Simulation summary

* C4 Co1 Li3 [#71]: optB86b-vdW net magnetization 0.03 μB/atom